Simulation summary

PBE+D3(BJ) predicts that the (11-20) surface of Zn3SSeTe (space group P3m1) (4.0 Å film) (remark: doubtful: it includes the strain energy of another functional's geometry) has a surface energy per unit area of 0.40 J/m².
DFT (PBE) predicts that the TiGeSb(100) surface (space group No. 129) (film 5.5 angstroms in thickness) (remark: doubtful: it includes the strain energy of another functional's geometry) has a surface energy per unit area of 1.28 J/m².
PET-OMAD-S (machine-learned potential) gives the MgPb(100) surface (space group No. 12) (film 11.0 angstroms in thickness) a surface energy per unit area of 0.39 J/m².
DFT (PBE) gives the B2 ScCd(110) surface (film 7.4 angstroms in thickness) (remark: doubtful: it includes the strain energy of another functional's geometry) a surface energy per unit area of 1.11 J/m².
DFT (PBE) gives a (111) slab of auricupride (AuCu3) (film 10.7 angstroms in thickness) (remark: doubtful: it includes the strain energy of another functional's geometry) a surface energy per unit area of 1.33 J/m².
WC predicts that the YScN2(110) surface (space group No. 123) (film 4.7 angstroms in thickness) (remark: doubtful: it includes the strain energy of another functional's geometry) has a surface energy per unit area of 1.06 J/m².
PET-OMAD-S (machine-learned potential) predicts that the hexagonal NbSi2(0001) surface (film 6.6 angstroms in thickness) has a surface energy per unit area of 2.13 J/m².
DFT-LDA gives the Ge4Si3C(11-20) surface (space group No. 156) (film 9.4 angstroms in thickness) (remark: doubtful: it includes the strain energy of another functional's geometry) a surface energy per unit area of 0.70 J/m².